DFT results

crystal; case; functional; remark; E_seg at the most favorable segregation site, relative to a substitutional site in bulk Ru (negative if bound) [eV]
Ti atom at the [1-210]-axis symmetric tilt grain boundary on the (10-13) plane of hcp Ru; area per solute atom of 0.67 nm²; PBEsol; the same calculation in r2SCAN missed its lab check; -0.44